DFT results

We ran r2SCAN+rVV10 on r2SCAN geometries on one impact of a neutral 25 eV Ar atom on H-passivated Si(111) (one H per top Si) after 5.2 per nm² of H-to-Cl exchange (normal incidence, aim point 0.1 Å from the highest-lying Si, line–atom distances 0.10 Å (H, 1.5 Å above top) and 0.10 Å (Si, at top), 0 K slab) (remark: not checked against measurements; one trajectory, not a mean) and found that its net energy change of the relaxed slab plus any departed species at rest, relative to the pristine slab and the free projectile is 9.19 eV.